Formula & System & Theory & Remark & IAO atomic charge of silicon in the electronic ground state [e] \\
\hline
film of SiO2 on (001) Si0.5Ge0.5 fully strained to Si & Si atom (bonded to 3 O at 1.63 to 1.65 Å and 1 Si at 2.41 Å; 1.5 Å from the defect's centre; 1.3 Å into the amorphous SiO2 from the interface) at an O vacancy (charge 0; 2.7 Å into the amorphous SiO2 from the interface) in a stack & HSE06 hybrid DFT & one small model of the interface; the alloy is an ordered stand-in & 1.37 \\
SiO2/4H-SiC stack with (0001) and (000-1) interfaces & Si atom (bonded to 4 C at 1.84 to 1.88 Å; bonded to the added C; 5.8 Å into the 4H-SiC from the interface at the Si face (0001) of 4H-SiC) at interstitial C (charge +1; spin moment 1 μB; 6.8 Å into the 4H-SiC from the interface at the Si face (0001) of 4H-SiC) in a stack & HSE06 hybrid DFT & one small model of the interface & 1.10 \\
SiO2 on GaN(1-100) & Si atom (bonded to 3 O at 1.59 to 1.85 Å and 1 Ga at 2.51 Å; 1.8 Å from the defect's centre; 0.9 Å into the amorphous SiO2 from the interface) at an N vacancy (charge +1; 0.6 Å into the GaN from the interface) in a stack & HSE06 hybrid DFT & one small model of the interface; atoms move off their sites & 1.33 \\
Si3N4 on polar-face GaN & Si atom (bonded to 4 N at 1.72 to 1.82 Å; 3.0 Å from the defect's centre; 4.1 Å into the amorphous Si3N4 from the interface at the Ga face (0001) of GaN) at an N vacancy (charge +3; 5.1 Å into the amorphous Si3N4 from the interface at the Ga face (0001) of GaN) in a stack & HSE06 hybrid DFT & one small model of the interface; includes a wider rearrangement of the stack; a lower structure may be missing & 1.47 \\
monoclinic HfO2(001) on amorphous SiO2 & Si atom (bonded to 3 O at 1.61 to 1.65 Å and 1 Si at 2.37 Å; 1.4 Å from the defect's centre; 4.2 Å into the amorphous SiO2 from the interface) at an O vacancy (charge 0; 4.6 Å into the amorphous SiO2 from the interface) in a stack & HSE06 hybrid DFT & one small model of the interface & 1.40 \\
amorphous InGaZnO4 capped with amorphous SiO2 & Si atom (bonded to 1 F at 1.57 Å and 3 O at 1.60 to 1.61 Å; bonded to the added F; 5.6 Å into the amorphous SiO2 from the other interface) at an O vacancy with added F (charge +1; 5.7 Å into the amorphous SiO2 from the interface) in a stack & HSE06 hybrid DFT & one small model of the interface & 1.91 \\
SiO2 on diamond(111) & Si atom (bonded to 4 O at 1.61 to 1.62 Å; 4.5 Å into the amorphous SiO2 from the interface) in a stack & HSE06 hybrid DFT & one small model of the interface & 1.86 \\
SiO2-covered Si3N4 & Si atom (bonded to 1 O at 1.61 Å, 2 N at 1.67 to 1.81 Å and 1 Br at 2.19 Å; bonded to the added Br; 0.7 Å into the amorphous Si3N4 from the interface) at a Si dangling bond (backed by two N and one O) with added Br (charge 0; 0.2 Å into the amorphous SiO2 from the interface) in a stack & HSE06 hybrid DFT & one small model of the interface & 1.43 \\
SiO2/Si(001) & Si atom (bonded to 3 O at 1.58 to 1.59 Å and 1 F at 1.68 Å; bonded to the added F; 1.4 Å into the amorphous SiO2 from the interface) at a regular Si-Si bond with added F (charge +1; 0.2 Å into the amorphous SiO2 from the interface) in a stack & HSE06 hybrid DFT & one small model of the interface & 1.88 \\
Al2O3 on Si(001) & Si atom (bonded to 4 Si at 2.35 to 2.36 Å; 5.8 Å from the defect's centre; 7.2 Å into the Si from the interface) at interstitial H (charge -1; 7.4 Å into the Si from the interface) in a stack & HSE06 hybrid DFT & one small model of the interface & 0.00 \\
HfO2/Si(001) & Si atom (bonded to 1 Cl at 2.14 Å and 3 Si at 2.31 to 2.41 Å; bonded to the added Cl; 1.0 Å into the Si from the interface) at a Si dangling bond (backed by three Si) with added Cl (charge 0; at the interface) in a stack & HSE06 hybrid DFT & one small model of the interface & 0.23 \\
HfO2/SiO2 on Si0.5Ge0.5(001) strained to Si & Si atom (bonded to 1 F at 1.60 Å, 1 O at 1.62 Å, 1 Si at 2.32 Å and 1 Ge at 2.37 Å; bonded to the added F; 0.5 Å into the Si0.5Ge0.5 from the Si0.5Ge0.5/SiO2 interface at the channel's lower face) at a Si dangling bond (backed by one Ge, one O and one Si) with added F (charge 0; 0.2 Å into the amorphous SiO2 from the Si0.5Ge0.5/SiO2 interface at the channel's lower face) in a stack & HSE06 hybrid DFT & one small model of the interface; the alloy is an ordered stand-in & 1.17 \\